DFT results

formula & space group & case & theory & result \\
\hline
MoReSe4 & Pmma & - & PBE+D3(BJ) & near-Fermi-level density of states (DOS, window half-width ≈ 0.4 eV) 0.382 states/eV per atom \\
Al$_{2}$SeS & - & neutral point defect V$_{S}$ in a sheet, supercell size: 36 atoms & DFT (PBEsol) & theoretical maximum gap around the Fermi energy 1.217 eV; theoretical occupied-unoccupied gap 1.217 eV \\